First-principles data

With PBEsol, we obtain for ZnC2Se2 in Pc, no. 7 (under biaxial strain of +2.4% in the (010) plane, other dimensions fixed) an E_strain of 6.004 meV per atom and a direction-averaged in-plane stress σ_ip (positive for tension) of 3.159 GPa.